Calculated properties

[HSE] Ca2GePd4Sb2Si (space group Amm2, #38): calculated E_g = 0.0 eV
[AM05] Ba3CaFeO9Ru (space group P3m1, #156) (remark: doubtful: it includes the strain energy of another functional's geometry): formation energy per atom = -2.3 eV/atom